DFT results

r²SCAN predicts that Ti5N4 (I4/m) has a formation energy of -1.81 eV per atom.
Boltzmann equation in r2SCAN predicts that Al1 Ga3 N4 (#31) (temperature: 300) has a mean lattice thermal conductivity at 300 K by the Boltzmann equation in r2SCAN of 131.92 W/(m K), a lattice thermal conductivity in r2SCAN at 300 K in the worst direction of 128 W/(m K), a ratio of the best direction's lattice thermal conductivity to the worst's at 300 K by the Boltzmann equation in r2SCAN of 1.04, a mean width of the phonons, as a share of their frequency, at 300 K by the Boltzmann equation in r2SCAN of 0.33 % and a share of the lattice thermal conductivity that is tunnelling between modes at 300 K by the Boltzmann equation in r2SCAN of 0.12 %.
r²SCAN predicts that TmOs2Si2 (I4/mmm) has a volume of 16.4 Å³ per atom.
r²SCAN gives Ca2 Cl2 O1 (#72) a density of 2.60 g/cm³, an energy above competing phases of 39 meV/atom and a cohesive energy of 4.83 eV/atom.
r2SCAN+rVV10 predicts that Be1 Te2 Zn1 (#122) has a magnetic moment of 0.00 μB per atom.
r2SCAN+rVV10 predicts that Ta2As (P4/nmm) has a width of the hyperbolic range of photon energy of 0.00 eV, a chroma C* of 2, a lightness L* of 77, a redness a* of -2, a yellowness b* of 1 and a least plasma energy over polarisations of 3.45 eV.
r²SCAN gives Ga1 P2 Rb1 Si7 (#6) a lattice thermal conductivity along a at 300 K by the Boltzmann equation in r2SCAN of 10.62 W/(m K), a lattice thermal conductivity along b at 300 K by the Boltzmann equation in r2SCAN of 14.82 W/(m K), a free path beyond which half of the heat is carried at 300 K by the Boltzmann equation in r2SCAN of 27.4 nm, a mean lattice thermal conductivity with one isotope of each element at 300 K by the Boltzmann equation in r2SCAN of 9.60 W/(m K), a share of the heat-carrying phonons' scattering that is by four-phonon collisions at 300 K by the Boltzmann equation in r2SCAN of 6.9 % and a lattice thermal conductivity in its best direction at 300 K by the Boltzmann equation in r2SCAN of 14.82 W/(m K).
r2SCAN+rVV10 predicts that BiSbSe3S (Cm) has a volume of 26.8 Å³ per atom.
r²SCAN predicts that BeGaAsTe (P3m1) has an electronic permittivity of 8.94.
HSE06 with spin-orbit coupling gives Y2Be2(BO3)3(OH)·H2O (#1) a theoretical band gap of 7.24 eV.
DD-RSH-CAM with spin-orbit coupling gives As1 P1 Sr1 Th1 (#216) a theoretical band gap of 0.49 eV.
anisotropic Eliashberg theory in r2SCAN predicts that Li1 Ru2 Si1 (#225) (spin-orbit: if heavy) has a superconducting temperature by anisotropic Eliashberg theory in r2SCAN, with any correction for spin-orbit coupling of 6.4 K.